{"formula": "orthorhombic RuPb2", "sg": "Pnnm", "case": "lattice fixed to that of RuSb2", "xc": "DFT (PBEsol)", "density of states within about 0.2 eV of the Fermi energy [states/eV per atom]": 0.513}
{"formula": "Cr3Si-type Mo3Os", "case": "(001) biaxial strain, ε∥ = +2.4%, ε⊥ = 0", "xc": "DFT (PBE)", "density of states within about 0.2 eV of the Fermi energy [states/eV per atom]": 1.083}
{"formula": "tetragonal Pb2TiTaO6", "sg": "P4/mmm", "case": "+0.5% uniaxial deformation along [100]", "xc": "DFT-LDA", "density of states within about 0.2 eV of the Fermi energy [states/eV per atom]": 0.295}
{"formula": "ZrCu", "sg": "P4/nmm", "xc": "DFT (PBEsol)", "density of states within about 0.2 eV of the Fermi energy [states/eV per atom]": 0.591, "average electron speed at the Fermi level [10⁵ m/s]": 4.728}
{"formula": "trigonal AuCuSn2", "sg": "P-3m1", "xc": "DFT (PBEsol)", "density of states within about 0.2 eV of the Fermi energy [states/eV per atom]": 0.341, "average electron speed at the Fermi level [10⁵ m/s]": 10.99}
{"formula": "rhombohedral Ir4GeSi", "sg": "R-3m", "xc": "optB86b-vdW", "density of states within about 0.2 eV of the Fermi energy [states/eV per atom]": 0.884}
{"formula": "FePd3", "sg": "Pmmm", "xc": "DFT (PBEsol)", "density of states within about 0.2 eV of the Fermi energy [states/eV per atom]": 0.786, "average electron speed at the Fermi level [10⁵ m/s]": 3.691, "spin polarization near EF [%]": -43.16, "isotropic shear modulus μ (Hill approximation) [GPa]": 70.88, "VRH-averaged elastic modulus E [GPa]": 190.1, "maximum site-projected spin moment [μ_B]": 3.126, "observed": "FePd3 (Cu3Au type, Pm-3m): ordered moment = 2.72 μB (for Fe, ordered state)"}
{"formula": "cubic MoCo", "sg": "Pm-3m", "xc": "DFT-LDA", "density of states within about 0.2 eV of the Fermi energy [states/eV per atom]": 2.007, "average electron speed at the Fermi level [10⁵ m/s]": 2.648, "spin polarization near EF [%]": -34.34, "maximum site-projected spin moment [μ_B]": 1.232}
{"formula": "cubic LiIn3", "sg": "Pm-3m", "xc": "LDA (VWN)", "density of states within about 0.2 eV of the Fermi energy [states/eV per atom]": 0.440}
{"formula": "cubic HfNi4Sn", "sg": "F-43m", "xc": "DFT (PBEsol)", "density of states within about 0.2 eV of the Fermi energy [states/eV per atom]": 0.838}
{"formula": "body-centered cubic tungsten", "xc": "DFT (PBE)", "density of states within about 0.2 eV of the Fermi energy [states/eV per atom]": 0.460, "average electron speed at the Fermi level [10⁵ m/s]": 8.001, "isotropic shear modulus μ (Hill approximation) [GPa]": 148.7, "VRH-averaged elastic modulus E [GPa]": 383.7, "elastic modulus C11 [GPa]": 514.0, "elastic modulus C12 [GPa]": 200.1, "observed": "shear modulus = 161 GPa (bcc), Young's modulus = 400 GPa (bcc), C11 = 501 GPa (cubic, single crystal, 293 K), C12 = 203 GPa (cubic, single crystal, 298 K)"}
{"formula": "Rh3Pb2S2", "sg": "R-3m", "xc": "DFT (PBEsol)", "density of states within about 0.2 eV of the Fermi energy [states/eV per atom]": 0.545}
{"formula": "monoclinic NbMoPt2", "sg": "Pm", "case": "biaxially strained by +2% in the (001) plane", "xc": "DFT (PBEsol)", "density of states within about 0.2 eV of the Fermi energy [states/eV per atom]": 0.885, "E(ε) − E(0) [meV atom⁻¹]": 15.08, "mean in-plane normal stress in the tension-positive convention [GPa]": 7.817}
{"formula": "monoclinic PtPdAu2", "sg": "P2/m", "case": "+1.5% uniaxial deformation along [001]", "xc": "rev-vdW-DF2", "density of states within about 0.2 eV of the Fermi energy [states/eV per atom]": 0.656, "average electron speed at the Fermi level [10⁵ m/s]": 4.845}
{"formula": "WP", "sg": "P-6m2", "xc": "revPBE", "density of states within about 0.2 eV of the Fermi energy [states/eV per atom]": 0.405, "average electron speed at the Fermi level [10⁵ m/s]": 6.496}
{"formula": "cubic V6GeSi", "sg": "Pm-3", "case": "+2.4% uniaxial deformation along [001]", "xc": "rev-vdW-DF2", "density of states within about 0.2 eV of the Fermi energy [states/eV per atom]": 1.387}
{"formula": "orthorhombic InGaAsBi", "sg": "Pmm2", "xc": "DFT (PBEsol)", "remark": "doubtful", "density of states within about 0.2 eV of the Fermi energy [states/eV per atom]": 0.101}
{"formula": "Si4GeSn3", "sg": "Cm", "case": "+2.4% biaxial strain in the (001) plane", "xc": "r2SCAN meta-GGA", "density of states within about 0.2 eV of the Fermi energy [states/eV per atom]": 0.019, "E(ε) − E(0) [meV atom⁻¹]": 10.38, "mean in-plane normal stress in the tension-positive convention [GPa]": 2.609}
{"formula": "L12-ordered Cu3Ag", "case": "(001) biaxial strain, ε∥ = +2%, ε⊥ = 0", "xc": "r2SCAN meta-GGA", "density of states within about 0.2 eV of the Fermi energy [states/eV per atom]": 0.275, "E(ε) − E(0) [meV atom⁻¹]": 8.607, "mean in-plane normal stress in the tension-positive convention [GPa]": 5.395}
{"formula": "SrCaRu2O6", "sg": "I-42m", "case": "+1% biaxial strain in the (001) plane", "xc": "DFT (PBEsol)", "density of states within about 0.2 eV of the Fermi energy [states/eV per atom]": 0.597, "spin polarization near EF [%]": -28.69, "maximum site-projected spin moment [μ_B]": 1.216}
{"formula": "orthorhombic InZn3", "sg": "Pmm2", "xc": "LDA (VWN)", "density of states within about 0.2 eV of the Fermi energy [states/eV per atom]": 0.342, "average electron speed at the Fermi level [10⁵ m/s]": 11.36}
{"formula": "rhombohedral TiWVC2", "sg": "R3m", "case": "biaxially strained by +2.4% in the (0001) plane", "xc": "DFT-LDA", "density of states within about 0.2 eV of the Fermi energy [states/eV per atom]": 0.430}
{"formula": "cubic Ti3AlB", "sg": "Pm-3m", "xc": "revPBE", "density of states within about 0.2 eV of the Fermi energy [states/eV per atom]": 0.612}
{"formula": "cubic Mo (molybdenum)", "sg": "Im-3m", "xc": "DFT (PBEsol)", "density of states within about 0.2 eV of the Fermi energy [states/eV per atom]": 0.612, "average electron speed at the Fermi level [10⁵ m/s]": 8.076, "isotropic shear modulus μ (Hill approximation) [GPa]": 125.8, "VRH-averaged elastic modulus E [GPa]": 328.8, "elastic modulus C11 [GPa]": 498.6, "elastic modulus C12 [GPa]": 175.6, "observed": "shear modulus = 125.6 GPa (bcc, polycrystal, 298 K), Young's modulus = 331 GPa (wire), C11 = 463.7 GPa (bcc, 298 K), C12 = 172.7 GPa (single crystal)"}
{"formula": "CrHg6", "sg": "Fm-3m", "xc": "WC", "density of states within about 0.2 eV of the Fermi energy [states/eV per atom]": 0.540, "spin polarization near EF [%]": 17.82, "maximum site-projected spin moment [μ_B]": 3.796}
{"formula": "hexagonal TiAl (titanium aluminide)", "sg": "P-6m2", "case": "biaxially strained by +2% in the (0001) plane", "xc": "DFT (PBE)", "density of states within about 0.2 eV of the Fermi energy [states/eV per atom]": 1.361, "average electron speed at the Fermi level [10⁵ m/s]": 2.800, "E(ε) − E(0) [meV atom⁻¹]": 6.708, "mean in-plane normal stress in the tension-positive convention [GPa]": 3.455}
{"formula": "rhombohedral Hf2V3N5", "sg": "R-3m", "case": "biaxially strained by -0.8% in the (0001) plane", "xc": "LAK", "density of states within about 0.2 eV of the Fermi energy [states/eV per atom]": 0.613}
{"formula": "trigonal RuCoVSi6", "sg": "P3m1", "xc": "DFT (PBE)", "density of states within about 0.2 eV of the Fermi energy [states/eV per atom]": 0.520}
{"formula": "IrO2", "sg": "P42/mnm", "case": "at 2 GPa", "xc": "r2SCAN meta-GGA", "density of states within about 0.2 eV of the Fermi energy [states/eV per atom]": 0.467}
{"formula": "tetragonal PrBi2O4I", "sg": "P4/mmm", "case": "under 16 GPa", "xc": "DFT (PBEsol)", "density of states within about 0.2 eV of the Fermi energy [states/eV per atom]": 1.062, "spin polarization near EF [%]": 96.23, "maximum site-projected spin moment [μ_B]": 1.710}
{"formula": "Ag2In", "sg": "P63/mmc", "xc": "DFT (PBEsol)", "density of states within about 0.2 eV of the Fermi energy [states/eV per atom]": 0.227}
{"formula": "hexagonal In3Al", "sg": "P-6m2", "xc": "LDA (VWN)", "density of states within about 0.2 eV of the Fermi energy [states/eV per atom]": 0.464}